Ag8As in I4/mmm was studied in DFT (r2SCAN), where its plasma energy ħω_p equals 4.86 eV, its Fermi velocity vF (rms) equals 7.42 ×10⁵ m/s, its ρλ equals 16.5 ×10⁻¹⁶ Ω m², its ħω_p,min equals 4.81 eV, its Drude plasma energy (maximum over directions) equals 4.98 eV and its electrical resistivity times electron mean free path (ρ·λ) for transport along the best axis equals 15.3 ×10⁻¹⁶ Ω m².

tetragonal BaRhIrAs2 in I-4m2 was studied in DFT (r2SCAN), where its plasma energy ħω_p equals 4.10 eV, its Fermi velocity vF (rms) equals 5.17 ×10⁵ m/s, its ρλ equals 16.0 ×10⁻¹⁶ Ω m², its ħω_p,min equals 4.06 eV, its Drude plasma energy (maximum over directions) equals 4.12 eV and its electrical resistivity times electron mean free path (ρ·λ) for transport along the best axis equals 15.8 ×10⁻¹⁶ Ω m².

tetragonal BaPrMn2O5 in P4/mmm was studied in r2SCAN+U, where its plasma energy ħω_p equals 2.64 eV, its Fermi velocity vF (rms) equals 6.64 ×10⁵ m/s, its ρλ equals 46.8 ×10⁻¹⁶ Ω m², its ħω_p,min equals 0.03 eV, its Drude plasma energy (maximum over directions) equals 3.23 eV and its electrical resistivity times electron mean free path (ρ·λ) for transport along the best axis equals 31.2 ×10⁻¹⁶ Ω m².

Within DFT (r2SCAN), tetragonal NbRh3Al2 in P4/mmm is found to have a plasma energy ħω_p of 5.40 eV, a Fermi velocity vF (rms) of 7.01 ×10⁵ m/s, a ρλ of 12.2 ×10⁻¹⁶ Ω m², a ħω_p,min of 5.09 eV, a Drude plasma energy (maximum over directions) of 5.54 eV and an electrical resistivity times electron mean free path (ρ·λ) for transport along the best axis of 11.0 ×10⁻¹⁶ Ω m².

hexagonal Mo2FeNi3 in P63/mmc was studied in DFT (r2SCAN), where its plasma energy ħω_p equals 3.25 eV, its Fermi velocity vF (rms) equals 2.90 ×10⁵ m/s, its ρλ equals 14.6 ×10⁻¹⁶ Ω m², its ħω_p,min equals 2.53 eV, its Drude plasma energy (maximum over directions) equals 3.56 eV and its electrical resistivity times electron mean free path (ρ·λ) for transport along the best axis equals 12.4 ×10⁻¹⁶ Ω m².

Within DFT (r2SCAN), tetragonal CaAg8Zn4 in I4/mmm is found to have a plasma energy ħω_p of 6.51 eV, a Fermi velocity vF (rms) of 9.44 ×10⁵ m/s, a ρλ of 11.4 ×10⁻¹⁶ Ω m², a ħω_p,min of 6.35 eV, a Drude plasma energy (maximum over directions) of 6.80 eV and an electrical resistivity times electron mean free path (ρ·λ) for transport along the best axis of 10.1 ×10⁻¹⁶ Ω m².

Within DFT (r2SCAN), tetragonal Sr3YZn4 in P4/mmm is found to have a plasma energy ħω_p of 3.76 eV, a Fermi velocity vF (rms) of 4.74 ×10⁵ m/s, a ρλ of 18.1 ×10⁻¹⁶ Ω m², a ħω_p,min of 1.78 eV, a Drude plasma energy (maximum over directions) of 4.43 eV and an electrical resistivity times electron mean free path (ρ·λ) for transport along the best axis of 13.3 ×10⁻¹⁶ Ω m².

Within DFT (r2SCAN), orthorhombic Ba7In2P2 in Cmmm is found to have a plasma energy ħω_p of 1.67 eV, a Fermi velocity vF (rms) of 3.02 ×10⁵ m/s, a ρλ of 58.2 ×10⁻¹⁶ Ω m², a ħω_p,min of 1.33 eV, a Drude plasma energy (maximum over directions) of 2.03 eV and an electrical resistivity times electron mean free path (ρ·λ) for transport along the best axis of 45.0 ×10⁻¹⁶ Ω m².

Ca2PdGe2 in C2/m was studied in DFT (r2SCAN), where its plasma energy ħω_p equals 3.28 eV, its Fermi velocity vF (rms) equals 5.06 ×10⁵ m/s, its ρλ equals 24.7 ×10⁻¹⁶ Ω m², its ħω_p,min equals 1.98 eV, its Drude plasma energy (maximum over directions) equals 4.22 eV and its electrical resistivity times electron mean free path (ρ·λ) for transport along the best axis equals 15.4 ×10⁻¹⁶ Ω m².

Sc4Ni2PdCu in R-3m was studied in DFT (r2SCAN), where its plasma energy ħω_p equals 5.00 eV, its Fermi velocity vF (rms) equals 5.21 ×10⁵ m/s, its ρλ equals 10.6 ×10⁻¹⁶ Ω m², its ħω_p,min equals 4.97 eV, its Drude plasma energy (maximum over directions) equals 5.02 eV and its electrical resistivity times electron mean free path (ρ·λ) for transport along the best axis equals 10.5 ×10⁻¹⁶ Ω m².

hexagonal Au2NbVS4 in P-6m2 was studied in DFT (r2SCAN), where its plasma energy ħω_p equals 0.40 eV, its Fermi velocity vF (rms) equals 1.85 ×10⁵ m/s, its ρλ equals 623 ×10⁻¹⁶ Ω m², its ħω_p,min equals 0.39 eV, its Drude plasma energy (maximum over directions) equals 0.42 eV and its electrical resistivity times electron mean free path (ρ·λ) for transport along the best axis equals 614 ×10⁻¹⁶ Ω m².

Within DFT (r2SCAN), monoclinic Pd8Cu2Ge in C2/m is found to have a plasma energy ħω_p of 3.51 eV, a Fermi velocity vF (rms) of 3.06 ×10⁵ m/s, a ρλ of 15.8 ×10⁻¹⁶ Ω m², a ħω_p,min of 2.99 eV, a Drude plasma energy (maximum over directions) of 4.14 eV and an electrical resistivity times electron mean free path (ρ·λ) for transport along the best axis of 12.8 ×10⁻¹⁶ Ω m².

Within r2SCAN+rVV10, monoclinic PdPt3Te8 in C2/m is found to have a plasma energy ħω_p of 3.87 eV, a Fermi velocity vF (rms) of 5.78 ×10⁵ m/s, a ρλ of 21.0 ×10⁻¹⁶ Ω m², a ħω_p,min of 3.54 eV, a Drude plasma energy (maximum over directions) of 4.12 eV and an electrical resistivity times electron mean free path (ρ·λ) for transport along the best axis of 20.1 ×10⁻¹⁶ Ω m².

Within DFT (r2SCAN), tetragonal NiPt2Au in P4mm is found to have a plasma energy ħω_p of 6.27 eV, a Fermi velocity vF (rms) of 5.43 ×10⁵ m/s, a ρλ of 8.10 ×10⁻¹⁶ Ω m², a ħω_p,min of 5.60 eV, a Drude plasma energy (maximum over directions) of 6.59 eV and an electrical resistivity times electron mean free path (ρ·λ) for transport along the best axis of 7.17 ×10⁻¹⁶ Ω m².

V2Ru2Ga in Cmcm was studied in DFT (r2SCAN), where its plasma energy ħω_p equals 2.26 eV, its Fermi velocity vF (rms) equals 2.75 ×10⁵ m/s, its ρλ equals 29.9 ×10⁻¹⁶ Ω m², its ħω_p,min equals 1.37 eV, its Drude plasma energy (maximum over directions) equals 2.75 eV and its electrical resistivity times electron mean free path (ρ·λ) for transport along the best axis equals 21.7 ×10⁻¹⁶ Ω m².

cubic MgPdCuGa in F-43m was studied in DFT (r2SCAN), where its plasma energy ħω_p equals 8.33 eV, its Fermi velocity vF (rms) equals 11.6 ×10⁵ m/s and its ρλ equals 8.25 ×10⁻¹⁶ Ω m².

cubic LiLaTl2 in Fm-3m was studied in DFT (r2SCAN), where its plasma energy ħω_p equals 4.87 eV, its Fermi velocity vF (rms) equals 8.21 ×10⁵ m/s and its ρλ equals 18.0 ×10⁻¹⁶ Ω m².

monoclinic La2CuAu2 in C2/m was studied in DFT (r2SCAN), where its plasma energy ħω_p equals 3.31 eV, its Fermi velocity vF (rms) equals 3.66 ×10⁵ m/s, its ρλ equals 18.2 ×10⁻¹⁶ Ω m², its ħω_p,min equals 2.87 eV, its Drude plasma energy (maximum over directions) equals 3.84 eV and its electrical resistivity times electron mean free path (ρ·λ) for transport along the best axis equals 14.1 ×10⁻¹⁶ Ω m².

monoclinic Mg2Pd2Al3 in C2/m was studied in DFT (r2SCAN), where its plasma energy ħω_p equals 5.49 eV, its Fermi velocity vF (rms) equals 8.68 ×10⁵ m/s, its ρλ equals 15.3 ×10⁻¹⁶ Ω m², its ħω_p,min equals 4.04 eV, its Drude plasma energy (maximum over directions) equals 6.82 eV and its electrical resistivity times electron mean free path (ρ·λ) for transport along the best axis equals 10.7 ×10⁻¹⁶ Ω m².

Within DFT (r2SCAN), tetragonal LaAuH in P4/nmm is found to have a plasma energy ħω_p of 3.86 eV, a Fermi velocity vF (rms) of 4.57 ×10⁵ m/s, a ρλ of 16.6 ×10⁻¹⁶ Ω m², a ħω_p,min of 3.85 eV, a Drude plasma energy (maximum over directions) of 3.86 eV and an electrical resistivity times electron mean free path (ρ·λ) for transport along the best axis of 15.8 ×10⁻¹⁶ Ω m².

Within r2SCAN+rVV10, tetragonal ScTe in P4/nmm is found to have a plasma energy ħω_p of 3.57 eV, a Fermi velocity vF (rms) of 4.48 ×10⁵ m/s, a ρλ of 18.3 ×10⁻¹⁶ Ω m², a ħω_p,min of 1.73 eV, a Drude plasma energy (maximum over directions) of 4.20 eV and an electrical resistivity times electron mean free path (ρ·λ) for transport along the best axis of 13.8 ×10⁻¹⁶ Ω m².

cubic Ba6Ni25S27 in Pm-3m was studied in DFT (r2SCAN), where its plasma energy ħω_p equals 1.28 eV, its Fermi velocity vF (rms) equals 1.22 ×10⁵ m/s, its ρλ equals 41.4 ×10⁻¹⁶ Ω m² and its degree of transport spin polarisation equals -28 %.

Within DFT (r2SCAN), orthorhombic RhIn3 in Pnma is found to have a plasma energy ħω_p of 3.89 eV, a Fermi velocity vF (rms) of 5.42 ×10⁵ m/s, a ρλ of 19.3 ×10⁻¹⁶ Ω m², a ħω_p,min of 3.80 eV, a Drude plasma energy (maximum over directions) of 4.01 eV and an electrical resistivity times electron mean free path (ρ·λ) for transport along the best axis of 17.2 ×10⁻¹⁶ Ω m².

monoclinic TiTa5 in P21/m was studied in DFT (r2SCAN), where its plasma energy ħω_p equals 5.03 eV, its Fermi velocity vF (rms) equals 3.49 ×10⁵ m/s, its ρλ equals 7.50 ×10⁻¹⁶ Ω m², its ħω_p,min equals 4.87 eV, its Drude plasma energy (maximum over directions) equals 5.28 eV and its electrical resistivity times electron mean free path (ρ·λ) for transport along the best axis equals 7.00 ×10⁻¹⁶ Ω m².

Within DFT (r2SCAN), monoclinic Pd6Ag3Ge in P21/m is found to have a plasma energy ħω_p of 4.07 eV, a Fermi velocity vF (rms) of 5.16 ×10⁵ m/s, a ρλ of 16.9 ×10⁻¹⁶ Ω m², a ħω_p,min of 3.92 eV, a Drude plasma energy (maximum over directions) of 4.16 eV and an electrical resistivity times electron mean free path (ρ·λ) for transport along the best axis of 16.3 ×10⁻¹⁶ Ω m².

Within DFT (r2SCAN), triclinic Ni3RuPt in P-1 is found to have a plasma energy ħω_p of 3.22 eV, a Fermi velocity vF (rms) of 2.00 ×10⁵ m/s, a ρλ of 10.7 ×10⁻¹⁶ Ω m², a ħω_p,min of 2.92 eV, a Drude plasma energy (maximum over directions) of 3.54 eV and an electrical resistivity times electron mean free path (ρ·λ) for transport along the best axis of 9.25 ×10⁻¹⁶ Ω m².

orthorhombic Y3Pt5Si in Imma was studied in DFT (r2SCAN), where its plasma energy ħω_p equals 3.17 eV, its Fermi velocity vF (rms) equals 4.05 ×10⁵ m/s, its ρλ equals 21.3 ×10⁻¹⁶ Ω m², its ħω_p,min equals 2.47 eV, its Drude plasma energy (maximum over directions) equals 4.14 eV and its electrical resistivity times electron mean free path (ρ·λ) for transport along the best axis equals 12.8 ×10⁻¹⁶ Ω m².

tetragonal Sr2Pd3GaSi4 in P-4m2 was studied in DFT (r2SCAN), where its plasma energy ħω_p equals 4.93 eV, its Fermi velocity vF (rms) equals 7.12 ×10⁵ m/s, its ρλ equals 14.7 ×10⁻¹⁶ Ω m², its ħω_p,min equals 3.33 eV, its Drude plasma energy (maximum over directions) equals 5.56 eV and its electrical resistivity times electron mean free path (ρ·λ) for transport along the best axis equals 11.8 ×10⁻¹⁶ Ω m².

monoclinic Ca3Rh2Zn4 in C2/m was studied in DFT (r2SCAN), where its plasma energy ħω_p equals 3.85 eV, its Fermi velocity vF (rms) equals 5.85 ×10⁵ m/s, its ρλ equals 20.2 ×10⁻¹⁶ Ω m², its ħω_p,min equals 3.05 eV, its Drude plasma energy (maximum over directions) equals 4.45 eV and its electrical resistivity times electron mean free path (ρ·λ) for transport along the best axis equals 15.2 ×10⁻¹⁶ Ω m².

Within DFT (r2SCAN), monoclinic BaPd3Ga in Cm is found to have a plasma energy ħω_p of 3.38 eV, a Fermi velocity vF (rms) of 5.07 ×10⁵ m/s, a ρλ of 22.7 ×10⁻¹⁶ Ω m², a ħω_p,min of 3.05 eV, a Drude plasma energy (maximum over directions) of 3.80 eV and an electrical resistivity times electron mean free path (ρ·λ) for transport along the best axis of 18.1 ×10⁻¹⁶ Ω m².

Within DFT (r2SCAN), hexagonal Ni2ZrSi in P63/mmc is found to have a plasma energy ħω_p of 3.49 eV, a Fermi velocity vF (rms) of 3.21 ×10⁵ m/s, a ρλ of 16.0 ×10⁻¹⁶ Ω m², a ħω_p,min of 2.06 eV, a Drude plasma energy (maximum over directions) of 4.02 eV and an electrical resistivity times electron mean free path (ρ·λ) for transport along the best axis of 13.1 ×10⁻¹⁶ Ω m².

Within DFT (r2SCAN), hexagonal V2P in P-62m is found to have a plasma energy ħω_p of 1.66 eV, a Fermi velocity vF (rms) of 2.13 ×10⁵ m/s, a ρλ of 39.1 ×10⁻¹⁶ Ω m², a ħω_p,min of 1.31 eV, a Drude plasma energy (maximum over directions) of 2.21 eV and an electrical resistivity times electron mean free path (ρ·λ) for transport along the best axis of 21.7 ×10⁻¹⁶ Ω m².